DFT results

1. hydrolytic Si–N scission by the acid H3O⁺(aq) in a Si(NH2)2F-NHSiH3 cluster representing silicon nitride, associative attack at 1 molar etchant, with 6 more water molecules included explicitly: r2SCAN-D4/SMD//B3LYP-D4 (remark: this method missed its lab check) ΔG(separated reactants → product complex) at 25 °C -106.0 kJ mol⁻¹
2. wet-etch step in which aqueous F⁻ breaks the Si-H bond on silicon (modeled as the cluster Si(SiH3)(OH)2-H), associative attack at 1 molar etchant, with 3 more water molecules included explicitly: r2SCAN-D4/SMD//B3LYP-D4 (remark: this method missed its lab check) ΔG(separated reactants → product complex) at 25 °C -77.1 kJ mol⁻¹
3. acidic hydrolysis of Si(OH)F2-OH at the Si-O bond by H3O⁺ in aqueous solution, associative attack at 1 molar etchant, with 3 more water molecules included explicitly: DLPNO-CCSD(T)/CBS//B3LYP-D4 plus ωB97M-V/SMD solvation (remark: this method missed its lab check; probably too high, as the hydronium must stay beside the bond) ΔG(separated reactants → product complex) at 25 °C 32.0 kJ mol⁻¹
4. aqueous Si(OSiH3)(OH)F-OSiH3 + HF reaction (Si–O cleavage, SiO2 cluster model), associative attack at 1 molar etchant, with 3 more water molecules included explicitly: PBE0-D3(BJ)/SMD//B3LYP-D4 (remark: this method missed its lab check) ΔG(separated reactants → product complex) at 25 °C 20.9 kJ mol⁻¹
5. reaction of Si(OH)2F-F with aqueous H3O⁺ that breaks the Si-F bond by acid hydrolysis, associative attack at 1 molar etchant, with 3 more water molecules included explicitly: ωB97M-V/C-PCM//B3LYP-D4 (remark: this method missed its lab check; probably too high, as the hydronium must stay beside the bond) ΔG(separated reactants → product complex) at 25 °C 69.8 kJ mol⁻¹
6. the aqueous cleavage of the Si-Si bond of Si(SiH3)2(OH)-SiH3 (a cluster model of silicon) by HF, 4 further explicit waters, etchant at 1 mol/L, associative path: ωB97M-V/C-PCM//B3LYP-D4 (remark: this method missed its lab check) ΔG(separated reactants → product complex) at 25 °C -80.9 kJ mol⁻¹
7. aqueous cleavage of the Si-Si bond of SiH2-SiH2 in the ring SiH2(SiH2)4 (a cluster model of amorphous silicon) by F⁻, associative attack at 1 molar etchant, with 3 more water molecules included explicitly: ωB97M-V/C-PCM//B3LYP-D4 (remark: this method missed its lab check) ΔG(separated reactants → product complex) at 25 °C -42.1 kJ mol⁻¹
8. aqueous Ti(OH)3-OTi(OH)3 + NH3 reaction (Ti–O cleavage, TiO2 cluster model), 1 M etchant, 3 more waters treated explicitly, bond from the metal to the incoming group forms first: ωB97M-V/C-PCM//B3LYP-D4 (remark: this method missed its lab check; includes the metal's uptake of water; the metal may hold too few waters; forms with a further bridge, which can be much lower, were left out) ΔG(separated reactants → product complex) at 25 °C 32.6 kJ mol⁻¹
9. aqueous Ge(SiH3)(OH)2-SiH3 + F⁻ reaction (Ge–Si cleavage, SiGe cluster model), associative attack at 1 molar etchant, with 2 more water molecules included explicitly: r2SCAN-D4/SMD//B3LYP-D4 (remark: this method missed its lab check) ΔG(separated reactants → product complex) at 25 °C -15.3 kJ mol⁻¹
10. the aqueous cleavage of the Sn-O bond of Sn(OH)3-OSn(OH)3 (a cluster model of SnO2) by two HF, 3 further explicit waters, etchant at 1 mol/L, its parts already together, a path on which the metal first binds the new group: LC-ωPBE-D3(BJ)/SMD//B3LYP-D4 (remark: this method missed its lab check; includes the metal's uptake of water; the metal may hold too few waters; forms with a further bridge, which can be much lower, were left out) ΔG(separated reactants → product complex) at 25 °C -117.1 kJ mol⁻¹
11. aqueous Si-N scission with the HF/H3O⁺ pair as the etchant (Si(NH2)3-NHSi(CH3)3 cluster for SiCN), extra explicit H2O: 3, etchant: 1 mol/L, preassociated, mechanism: associative: ωB97M-V/C-PCM//B3LYP-D4 (remark: this method missed its lab check) ΔG(separated reactants → product complex) at 25 °C -201.7 kJ mol⁻¹
12. aqueous cleavage of the Si-O bond of SiF3-OPO(OH)2 (a cluster model of phosphosilicate glass) by HF with H3O⁺, extra explicit H2O: 3, etchant: 1 mol/L, preassociated, mechanism: associative: r2SCAN-D4/SMD//B3LYP-D4 (remark: this method missed its lab check) ΔG(separated reactants → product complex) at 25 °C -20.5 kJ mol⁻¹
13. aqueous cleavage of the Hf-O bond of Hf(OH)3-OTi(OH)3 (a cluster model of doped or mixed HfO2) by F⁻, 1 M etchant, 3 more waters treated explicitly, bond from the metal to the incoming group forms first: r2SCAN-D4/SMD//B3LYP-D4 (remark: this method missed its lab check; includes the metal's uptake of water; the metal may hold too few waters; forms with a further bridge, which can be much lower, were left out) ΔG(separated reactants → product complex) at 25 °C -44.2 kJ mol⁻¹
14. aqueous Ga(OH)2(H2O)-AsH2 + H2SO4 reaction (Ga–As cleavage, GaAs cluster model), via initial addition of the incoming ligand to the metal, 1 M etchant as a preformed complex, 3 added explicit waters: ωB97M-V/SMD//B3LYP-D4 (remark: this method missed its lab check; includes the metal's uptake of water; the metal may hold too few waters) ΔG(separated reactants → product complex) at 25 °C -41.1 kJ mol⁻¹
15. the aqueous cleavage of the Si-O bond of SiF3-OSiF3 (a cluster model of SiO2) by HF with H3O⁺, 3 further explicit waters, etchant at 1 mol/L, its parts already together, associative path: ωB97M-V/SMD//B3LYP-D4 (remark: this method missed its lab check) ΔG(separated reactants → product complex) at 25 °C 30.0 kJ mol⁻¹
16. the aqueous cleavage of the Ge-H bond of GeH(GeH3)(OH)-H (a cluster model of germanium) by OH⁻, 3 further explicit waters, etchant at 1 mol/L, associative path: r2SCAN-D4/SMD//B3LYP-D4 (remark: this method missed its lab check) ΔG(separated reactants → product complex) at 25 °C -6.8 kJ mol⁻¹